Calculated properties

compound & symmetry & case & theory & remark & result \\
\hline
CaY2Te4 & P21/c & no spin & r2SCAN+rVV10 & - & cell volume per atom 35.5 Å³/atom \\
BaLaHOF$_2$ & P4/nmm & - & G0W0 with the Bethe-Salpeter equation (from r2SCAN) & - & lowest direct excitonic transition energy from G₀W₀ and the Bethe–Salpeter equation 4.32 eV; calculated exciton binding energy E$_b$ accounted for in the optical band gap 0.78 eV \\
YPbGe & Cmcm & - & r2SCAN meta-GGA & - & crystallographic density D$_x$ 8.08 g/cm^3; energy of cohesion 4.19 eV per atom; DOS at the Fermi level 0.386 per eV per atom \\
Hf$_3$Cd$_4$B$_4$ & R$\bar{3}$m & - & r2SCAN meta-GGA & - & magnetic moment per atom 0.00 μ_B/atom \\
Ni$_2$Ga$_3$ & Cm & - & r2SCAN meta-GGA & - & bulk modulus B 134 GPa \\
ZnAl2SiN4 & Pmn21 & - & HSE06 hybrid DFT & - & calculated minimum direct band gap 5.39 eV \\
diyttrium carbide electride & R$\bar{3}$m & - & r2SCAN+D4 & - & crystallographic density D$_x$ 4.57 g/cm^3; decomposition energy (negative if stable) -63 meV atom⁻¹; DOS at the Fermi level 0.41 per eV per atom \\
Ni$_5$Pt$_3$O$_{12}$ & P1 & - & r2SCAN meta-GGA & the magnetic order is undecided & maximum local magnetic moment 1.60 μB; volume magnetization μ$_{0M}$ 0.24 T; spin polarization ratio at the Fermi energy (absolute value) 100 %; ferromagnetic stabilization energy relative to the lowest competing magnetic order -3 meV per magnetic atom \\
YAl$_7$N$_8$ & Pmc2$_1$ & - & r2SCAN meta-GGA & - & crystallographic density D$_x$ 3.61 g/cm^3; decomposition energy (negative if stable) 107 meV atom⁻¹; energy of cohesion 5.79 eV per atom \\
Tm$_3$Rh$_4$Ge$_{13}$ & Pm$\bar{3}$n & - & r2SCAN meta-GGA & - & crystallographic density D$_x$ 8.74 g/cm^3; decomposition energy (negative if stable) 77 meV atom⁻¹; DOS at the Fermi level 0.27 per eV per atom \\
Cd$_3$Be$_{12}$PoTe$_{14}$ & Imm2 & - & r2SCAN meta-GGA & - & enthalpy of formation -0.43 eV per atom \\
SrHPO$_4$ (strontium hydrogen phosphate) & P2$_1$2$_1$2$_1$ & - & HSE06 hybrid DFT & - & cell volume per atom 12.2 Å³/atom \\
InRh(BO3)2 & R-3 & - & r2SCAN meta-GGA & - & magnetic moment per atom 0.00 μ_B/atom \\
Cs$_4$Ni$_2$Te$_5$S & P1 & - & evGW0 from r2SCAN & - & lowest direct quasiparticle bandgap at the evGW₀ level 1.38 eV \\
Hg$_2$Zn$_5$Al$_2$Se$_6$S$_4$ & P$\bar{4}$m2 & - & r2SCAN+rVV10 & - & enthalpy of formation -0.75 eV per atom \\
TlAg$_{31}$S$_{16}$ & Imm2 & - & r2SCANh & - & crystallographic density D$_x$ 6.73 g/cm^3; decomposition energy (negative if stable) 21 meV atom⁻¹ \\
Cu3NiTe8 & R-3 & - & r2SCAN meta-GGA & - & shear modulus G 27 GPa; elastic modulus 70 GPa \\
MnW$_7$Se$_{16}$ & P$\bar{6}$m2 & - & r2SCAN+rVV10 & the magnetic order is undecided & maximum local magnetic moment 3.08 μB; volume magnetization μ$_{0M}$ 0.02 T; spin polarization ratio at the Fermi energy (absolute value) 100 %; ferromagnetic stabilization energy relative to the lowest competing magnetic order -0.1 meV per magnetic atom \\
PrWN3 & Pnma & - & r2SCAN meta-GGA & - & bulk modulus B 254 GPa \\
SiTeO$_5$ & C2/c & neutral oxygen vacancy & r2SCAN with the RPA's correction & - & RPA-corrected oxygen vacancy formation energy 3.04 eV \\
TaMoN & P4/nmm & - & rev-vdW-DF2 & - & crystallographic density D$_x$ 13.05 g/cm^3; decomposition energy (negative if stable) 7 meV atom⁻¹; DOS at the Fermi level 0.25 per eV per atom \\
NaTi$_3$W$_2$N$_6$ & R$\bar{3}$m & - & r2SCAN meta-GGA & - & magnetic moment per atom 0.00 μ_B/atom \\
Mg2TiO3 & R3m & (11-20) surface & r2SCAN meta-GGA & - & ionisation energy 3.20 eV \\
Hf$_2$NbC$_2$N & Immm & - & r2SCAN meta-GGA & - & magnetic moment per atom 0.00 μ_B/atom \\